HSE06 ΔSCF on r2SCAN geometries predicts that rhodium at an interstitial site in Si (silicon) (charge -1, atom: Rh with 10 Si at 2.37 to 3.00 Å, part of the defect) (remark: such values missed their lab check, which had only other elements; one k-point can split like atoms by about 0.3 eV) has a Rh 3d XPS chemical shift vs. Rh on the Si site (q = -1) of -0.98 eV.